Simulation summary

a free-standing (-111) film of 6 cation layers cut from monoclinic (P21/c) HfO2, bare, doped with 2 Nd for Hf and 1 O vacancy per 44 Å² cell, dopants in the middle layers; LDA on r2SCAN+rVV10 geometries (remark: not checked against measurements); solution energy (taking up hexagonal Nd2O3 and giving off monoclinic HfO2): 0.841 eV per Nd; size of the change in the vacuum-level discontinuity caused by doping: 0.39 eV